DFT results

At the G0W0 with spin-orbit coupling level, GeAs2O7 (space group P-1) shows a calculated energy band gap of 5.95 eV.
According to HSE06, BiAg₂F₅ (space group Pnma) has a volume per atom of 15.7 Å3/atom.
According to HSE06, SnBeN₂ (space group Pna2₁) has a calculated minimum vertical gap between the valence and conduction bands of 2.57 eV and a calculated band-gap energy (incl. SOC) of 2.57 eV.
At the HSE06 level, Cu₂SrGeSe₂S₂ (space group P3₁21) shows a calculated minimum vertical gap between the valence and conduction bands of 2.05 eV.
According to r2SCAN, cubic Sc2O3 (space group Ia-3) has an E_f of -3.86 eV per atom. Experimentally, it has a formation enthalpy of -1909 kJ/mol (C-type (bcc), 298.15 K).
According to r2SCAN, InNb₂C (space group R-3m) has a volume per atom of 16.3 Å3/atom.
At the r2SCAN+rVV10 level, AlMgSbTe (space group Pmn2₁) shows a bulk elastic modulus of 46 GPa.
At the r2SCAN level, a (001)-oriented surface of Al₃Cd₂Ag₄ (space group Amm2) shows an E_surf of 0.72 J m-2.
According to r2SCAN+rVV10, SnMg₁₄Se₁₆ (space group I4/mmm) has a magnetic moment per atom of 0.00 μB/atom.
According to r2SCAN+rVV10, AcSBr (space group Pbca) has an E_f of -2.49 eV per atom.
According to r2SCAN+U, Mg4Mo2O9 (space group C2/c) has a volume per atom of 10.6 Å3/atom.
According to r2SCAN, NiCo₃Si₄ (space group Pm) (remark: the magnetic order is undecided) has a magnetic moment per atom of 0.00 μB/atom.